{"formula": "Fm-3m HfO2(110) on P2/c InTaO4(010)", "xc": "r²SCAN+rVV10 with HSE06 band edges", "valence offset (film less substrate) [eV]": 1.00, "conduction offset (film less substrate) [eV]": 1.07}
{"formula": "P21/c SrBiO3(011) on Pmc21 InGaN2(100) [wurtzite (11-20)]", "xc": "r²SCAN+rVV10 with HSE06 band edges", "valence offset (film less substrate) [eV]": -0.0535, "conduction offset (film less substrate) [eV]": -0.558}
{"formula": "P-3m1 CaCd2Sb2(0001) on P63/mmc MoTe2(0001)", "xc": "r²SCAN+rVV10 with HSE06 band edges", "valence offset (film less substrate) [eV]": 1.20, "conduction offset (film less substrate) [eV]": 0.574}
{"formula": "F4̄3m GaN(100)/Pmc2₁ ScAlN₂(010) [wurtzite (10-10)] interface", "xc": "r²SCAN+rVV10 with HSE06 band edges", "valence offset (film less substrate) [eV]": 0.751, "conduction offset (film less substrate) [eV]": -0.455}
{"formula": "P6₃/mmc BaNiO₃(101̄0)/P6₃/mmc WSe₂(0001) interface", "xc": "r²SCAN+rVV10 with HSE06 band edges", "valence offset (film less substrate) [eV]": -0.699, "conduction offset (film less substrate) [eV]": 1.08}
{"formula": "Fm3̄m SrS(100)/Pca2₁ PtGeSe(010) interface", "xc": "r²SCAN+rVV10 with HSE06 band edges", "valence offset (film less substrate) [eV]": -0.201, "conduction offset (film less substrate) [eV]": 2.32}
{"formula": "R3̄m CuInO₂(011̄2)/Pbcn MgTe₂O₅(110) interface", "xc": "r²SCAN+rVV10 with HSE06 band edges", "valence offset (film less substrate) [eV]": 0.470, "conduction offset (film less substrate) [eV]": -1.11}
{"formula": "Fm3̄m K₂Pt(111)/P6₃/mmc MoSe₂(0001) interface", "xc": "r²SCAN+rVV10 with HSE06 band edges", "valence offset (film less substrate) [eV]": 0.978, "conduction offset (film less substrate) [eV]": 1.40}